chalcostibite copper antimony disulfide, C at the S position (3-fold site), site fraction 1/16 / DFT-LDA (remark: doubtful: it includes the strain energy of another functional's geometry) / ΔE_sub 4.4 eV
Cd3Hg2S4Te (Imm2), (100) slab, t_film = 8.5 Å / r2SCAN+D3(BJ) / specific surface energy 0.4 J/m^2
InAl2P2Sb (P3m1) / GGA-PBEsol / elastic stiffness c33 127.7 GPa / elastic stiffness c44 23.01 GPa / isotropic Poisson ratio (VRH) 0.317 / HV (empirical estimate) 3.932 GPa / isotropic aggregate VP 4.938 km s⁻¹ / isotropic aggregate VS 2.556 km s⁻¹
Sr2Mg4SnGe3 (P-4m2), neutral Mg vacancy (site 3 of 3), 30-atom cell / BEEF-vdW / N(E) within ~0.4 eV of EF 0.316 states/eV per atom
HfTa3C3 (R3m), W at the Ta position (site 3 of 3), site fraction 1/12 / r²SCAN / ΔE_sub 0.7 eV
Ca2PdPtIn12 (I4/mmm) / PET-OMat-S (machine-learned potential) / V/N 26 Å^3/atom
Co2Pt3 (I4/mmm) / MACE-MPA-0 (machine-learned potential) / min. optical phonon freq. at Γ (imag. as negative) 74.74 cm⁻¹
RbNbCl6 (R-3m), (11-20) surface, 19.2 Å film / DFT-LDA / calculated VBM–CBM gap 2.1 eV
Rh2CuAl8 (C2/m), (010) slab, t_film = 13.6 Å / r2SCAN+SOC / calculated VBM–CBM gap 0.0 eV
ferrous pyrophosphate (C2/m), (010) slab, t_film = 11.9 Å / r²SCAN (remark: doubtful: the cells may differ in a second way, such as a distortion that only some of them made, so their differences needn't come from the stated change) / E_vac − E_CBM 3.4 eV
LaAgInGa (F-43m), (110) slab, t_film = 12.6 Å / r2SCAN+rVV10 / E_vac − EF 3.9 eV
Mn3CoNi4Al8 (I4/mmm) / PBEsol+DMFT / maximum PM-phase persistent d-shell moment 1.785 μ_B / max. d-shell μ_inst 2.497 μ_B / quasiparticle mass renormalisation 3.513
Mg3WN3 (Cmcm), (001) slab, t_film = 11.1 Å / r²SCAN / specific surface energy 1.1 J/m^2
Rh (Fm-3m), Si substituting for Rh, 1 in 27 / PET-OMAD-S (machine-learned potential) / ΔE_sub -1.5 eV
Pd7SnSb2 (I4/mmm), neutral vacancy on the Pd sublattice (10-fold site), 30-site supercell / r²SCAN / N(E) within ~0.4 eV of EF 0.378 states/eV per atom
ScFeSi (I4/mmm), (100) slab, t_film = 3.8 Å / HISS (remark: doubtful: it includes the strain energy of another functional's geometry) / specific surface energy 1.5 J/m^2